DFT results

GeBi₂Sb₂Te₇ in P3m1, no. 156 by DFT-LDA (remark: doubtful: the gap is so narrow that the bands may be inverted) => hole mass (harmonic mean over directions) 0.049 m_e
GaYN₂ in R3̄m, no. 166 by GGA-PBE => hole mass (harmonic mean over directions) 0.674 m_e
cubic perovskite yttrium orthoaluminate by GGA-PBEsol => hole mass (harmonic mean over directions) 0.731 m_e, shear modulus (Hill average) 149.9 GPa, Young's modulus (Hill average) 364.9 GPa, elastic constant C11 406.4 GPa, elastic constant C12 119.7 GPa
brookite titanium dioxide in Pbca, no. 61, biaxial ε_∥ = +0.8%, (010) plane by GGA-PBEsol => hole mass (harmonic mean over directions) 1.472 m_e, energy relative to the unstrained cell 1.049 meV/atom, mean in-plane stress, positive in tension 2.146 GPa [experiment: unstrained TiO2 (anatase, I41/amd): hole mass 0.8 m_e]
AlB₅N₆ in P6̄2m, no. 189, [11̄00] axis strained by +3%, remaining dimensions unchanged by r²SCAN+D3(BJ) => hole mass (harmonic mean over directions) 1.119 m_e, energy relative to the unstrained cell 19.36 meV/atom, uniaxial stress, positive in tension 21.62 GPa
Ge₂Bi₂Te₅ in R3m, no. 160, biaxial ε_∥ = +1.5%, (0001) plane by rev-vdW-DF2 (remark: doubtful: the gap is so narrow that the bands may be inverted) => hole mass (harmonic mean over directions) 0.223 m_e
TaSbO₅ in Cmcm, no. 63 by GGA-PBEsol (remark: doubtful) => hole mass (harmonic mean over directions) 1.507 m_e
CaC2-type barium peroxide, uniaxial strain ∥ [110]: -1.5% by GGA-PBE => hole mass (harmonic mean over directions) 2.909 m_e, energy relative to the unstrained cell 1.386 meV/atom, uniaxial stress, positive in tension -1.798 GPa
Zn₆S₃SeTe₂ in P3m1, no. 156, biaxial ε_∥ = +1.6%, (0001) plane by GGA-PBEsol => hole mass (harmonic mean over directions) 0.292 m_e, energy relative to the unstrained cell 3.936 meV/atom, mean in-plane stress, positive in tension 1.904 GPa
KPS₃ in C2/m, no. 12 by GGA-PBE (remark: doubtful) => hole mass (harmonic mean over directions) 1.904 m_e
Ta₂Y₂BaO₉ in I4/mmm, no. 139, at 4 GPa by mBJ => hole mass (harmonic mean over directions) 1.628 m_e
ordered ZnIn₀.₅Al₁.₅O₄ in R3̄m, no. 166 by GGA-PBEsol => hole mass (harmonic mean over directions) 1.775 m_e